Calculated properties

[MS-PBEl] Ba2SnPbO6 in Fm-3m: formation energy = -1.9 eV/atom